Simulation summary

According to HSE06, CuAlSe2 in R3m has a calculated E_g (direct) of 0.223 eV. Experimentally, CuAlSe2 (chalcopyrite, I-42d) has a band gap of 2.71 eV.